Simulation summary

| Compound | Space group | Method | Electronic DOS in a window of about ±0.4 eV centered on the Fermi energy [states/eV per atom] |
|---|---|---|---|
| Pb₂CGe | Cm, no. 8 | DFT-r2SCAN | 0.309 |